First-principles data

Q: What does scalar-relativistic r2SCAN give for the calcium–silver neutral-atom pair in isolation (energies in the center-of-mass system, collision at zero impact parameter, lowest state found) (remark: not checked against measurements)?
A: The distance of closest approach r_0 at E = 1000 eV is 0.592 angstrom and the distance of closest approach r_0 at E = 3000 eV is 0.4031 angstrom.

Q: What does scalar-relativistic MP2 give for an isolated pair of neutral S and W atoms (lowest electronic state found, head-on collision, by centre-of-mass energy) (remark: not checked against measurements)?
A: The distance of closest approach r_0 at E = 1000 eV is 0.580 angstrom.

Q: What does scalar-relativistic ωB97M-V give for the silver–mercury neutral-atom pair in isolation (energies in the center-of-mass system, collision at zero impact parameter, lowest state found) (remark: not checked against measurements)?
A: The distance of closest approach r_0 at E = 1 eV is 2.234 angstrom, the distance of closest approach r_0 at E = 3 eV is 2.053 angstrom, the distance of closest approach r_0 at E = 10 eV is 1.808 angstrom, the distance of closest approach r_0 at E = 30 eV is 1.560 angstrom, the distance of closest approach r_0 at E = 100 eV is 1.271 angstrom and the distance of closest approach r_0 at E = 300 eV is 1.009 angstrom.

Task: estimate the scalar-relativistic LDA result for an isolated pair of neutral Cr and Ga atoms (lowest electronic state found, head-on collision, by centre-of-mass energy) (remark: not checked against measurements).
Answer: distance of closest approach r_0 at E = 1 eV 1.829 angstrom, distance of closest approach r_0 at E = 3 eV 1.701 angstrom, distance of closest approach r_0 at E = 10 eV 1.479 angstrom, distance of closest approach r_0 at E = 30 eV 1.244 angstrom, distance of closest approach r_0 at E = 100 eV 0.983 angstrom and distance of closest approach r_0 at E = 300 eV 0.747 angstrom

Q: What does scalar-relativistic LDA give for an isolated pair of neutral V and Co atoms (lowest electronic state found, head-on collision, by centre-of-mass energy) (remark: not checked against measurements)?
A: The distance of closest approach r_0 at E = 1 eV is 1.344 angstrom, the distance of closest approach r_0 at E = 3 eV is 1.305 angstrom, the distance of closest approach r_0 at E = 10 eV is 1.214 angstrom, the distance of closest approach r_0 at E = 30 eV is 1.079 angstrom, the distance of closest approach r_0 at E = 100 eV is 0.883 angstrom and the distance of closest approach r_0 at E = 300 eV is 0.691 angstrom.

Q: What does scalar-relativistic MP2 give for the silver–hafnium neutral-atom pair in isolation (energies in the center-of-mass system, collision at zero impact parameter, lowest state found) (remark: not checked against measurements; lacks spin-orbit coupling, which matters here)?
A: The distance of closest approach r_0 at E = 1 eV is 2.050 angstrom, the distance of closest approach r_0 at E = 3 eV is 1.909 angstrom, the distance of closest approach r_0 at E = 10 eV is 1.683 angstrom, the distance of closest approach r_0 at E = 30 eV is 1.447 angstrom and the distance of closest approach r_0 at E = 100 eV is 1.183 angstrom.

Q: What does scalar-relativistic LDA give for a single gas-phase pair of neutral Na atoms (energies in the center-of-mass system, collision at zero impact parameter, lowest state found) (remark: not checked against measurements)?
A: The distance of closest approach r_0 at E = 1000 eV is 0.3267 angstrom and the distance of closest approach r_0 at E = 3000 eV is 0.1951 angstrom.

Task: estimate the scalar-relativistic r2SCAN result for the cobalt–technetium neutral-atom pair in isolation (energies in the center-of-mass system, collision at zero impact parameter, lowest state found) (remark: not checked against measurements; r2SCAN's free Co atom has a configuration that isn't the lowest in CCSD(T); r2SCAN's free Tc atom has a configuration that isn't the lowest in CCSD(T)).
Answer: distance of closest approach r_0 at E = 1 eV 1.640 angstrom, distance of closest approach r_0 at E = 3 eV 1.556 angstrom, distance of closest approach r_0 at E = 10 eV 1.405 angstrom, distance of closest approach r_0 at E = 30 eV 1.225 angstrom and distance of closest approach r_0 at E = 100 eV 1.004 angstrom